DFT results

[r²SCAN+rVV10] SiH2(NMe2)2 adsorbed on bare Ge(100), with buckled dimers (p(2×2)), molecularly adsorbed at 0.78 per nm²: shortest N_ads–Ge_surf bond distance = 2.17 angstrom, maximum change in Si–N bond length upon adsorption = 0.089 angstrom, maximum change in C–N bond length upon adsorption = 0.048 angstrom, maximum change in Si–H bond length upon adsorption = -0.022 angstrom
[HSE06] α-Al2O3 (R-3c), interstitial O, charge -1, spin 1/2, about C2 symmetry, nucleus: Al with 6 O at 1.86 to 2.03 Å, 2.48 Å from the atom with the most spin, mean of 2 alike (remark: this charge is never the stable one; the isotropic part lacks core polarization): isotropic ²⁷Al HFCC = -7.11 MHz, ²⁷Al anisotropic hyperfine constant b (A∥ = a + 2b) = 0.75 MHz
[LC-ωPBE-D3(BJ)/SMD//B3LYP-D4] the aqueous cleavage of the Si-O bond of SiF3-OB(OH)3⁻ (a cluster model of borosilicate glass) by water, 3 further explicit waters, in pure water, associative path (remark: this method missed its lab check; rough, as its top isn't a saddle): Gibbs energy of activation at 25 °C taken as the largest increase from the reactants or any preceding minimum = 30.7 kJ mol⁻¹, log10 of the reaction rate per bond in 1/s from the Eyring equation for pure water at 25 °C = 7.4
[LDA] P21/c monoclinic phase of Hf₀.₅Zr₀.₅O₂ with Ca dopants at 3.12% of cation sites and charge-neutralizing O vacancies at 1.56% of sites, Zr₁₆Hf₁₅CaO₆₃ SQS supercell, one configuration, matched to the polar phase's (001) plane at -3% biaxial strain, own lowest-energy orientation (remark: not checked against measurements): average low-frequency dielectric constant at constant strain = 17.2, ε⊥ at constant strain (long axis ∥ film normal, twofold axis in the film plane) = 14.9, mean high-frequency relative permittivity = 5.14, lowest principal low-frequency permittivity at constant strain, electronic plus ionic = 14.7, intermediate principal value of the clamped static dielectric tensor = 18.0, largest principal static εr at constant strain = 19.1
[optB88-vdW//rev-vdW-DF2] Sc(cyclo[CCHCHCHCH]) adsorbed on Al/Sc-terminated Al3Sc(111) precovered with 13.8 Al per nm², 1.16 nm² cell (remark: the same calculation in rev-vdW-DF2 missed its lab check on clean surfaces; the surface itself rearranges): formation energy with Sc(s), CH₄(g) and H₂(g) as reference states = 4.07 eV, ΔΔE_ads vs. clean surface (positive = weaker binding) = -0.02 eV
[CCSD(T)//PBE0-D3(BJ)] gas-phase reaction AlMeCl2(NCMe) → AlMeCl2 + MeCN, NCMe: acetonitrile: bond dissociation enthalpy at 298 K = 96.5 kJ mol⁻¹
[scalar-relativistic r²SCAN] boron–copper neutral-atom pair in isolation, lowest-lying state found, central collision (b = 0), energy in the centre-of-mass frame (remark: not checked against measurements): apsis of the collision at 1 eV = 1.353 angstrom, apsis of the collision at 3 eV = 1.271 angstrom, apsis of the collision at 10 eV = 1.107 angstrom, apsis of the collision at 30 eV = 0.905 angstrom, apsis of the collision at 100 eV = 0.687 angstrom, apsis of the collision at 300 eV = 0.508 angstrom
[r²SCAN + T-matrix and Boltzmann transport] gallium phosphide, interstitial H, charge state +1, free-carrier scattering neglected, defect concentration 1 × 10²⁰ cm⁻³ (remark: this method missed its lab check on dopants that give free carriers; the defect's scattering is probably a little low; rough, as an atom is too loosely held to be harmonic): phonon thermal conductivity at 300 K with mean free paths limited to 20 nm by boundary scattering = 6.35 W/(m K), phonon thermal conductivity at 300 K with mean free paths limited to 100 nm by boundary scattering = 13.1 W/(m K), phonon thermal conductivity at 300 K with mean free paths limited to 1000 nm by boundary scattering = 21.9 W/(m K)